DFT results

Calculations on a 2D slab of In2 S3 with PBE+D3 yield an electron affinity of 5.72 eV.

With DFT-LDA, we obtain for a 2D slab of Hf1 S1 Se1 (ε_biax = +1% in plane) (remark: doubtful) an electron affinity of 5.20 eV.

With DFT (PBEsol), we obtain for a 2D slab of S1 Sb2 Te2 (remark: doubtful) an electron affinity of 4.89 eV.

With WC, we obtain for a sheet of BiSbS3 (on the lattice of BiSbSe3) (remark: doubtful) an electron affinity of 5.71 eV.

Calculations on a 2D slab of Cl1 Cu1 Te2 (ε_biax = +1.2% in plane) with WC yield an electron affinity of 4.13 eV.

Calculations on a 2D slab of Pt1 S4 Sn1 with PW91 yield an electron affinity of 4.95 eV.

With DFT-LDA, we obtain for a 2D slab of Mo1 S2 (uniaxial ε = +1% along the shortest lattice translation) an electron affinity of 4.22 eV.

With PBEsol+U, we obtain for a 2D slab of Br1 Cr1 S1 an electron affinity of 5.95 eV.

Calculations on a 2D slab of S6 Sn2 Zr1 (ε_biax = +1% in plane) with LAK yield an electron affinity of 5.61 eV.

Calculations on a sheet of GeCrTe3 with DFT (PBEsol) yield an electron affinity of 4.69 eV.

Calculations on a sheet of SnSb2Te4 with DFT (r2SCAN) yield an electron affinity of 4.21 eV.

With DFT (PBE), we obtain for a sheet of SnGeS2Se2 (remark: doubtful) an electron affinity of 5.76 eV.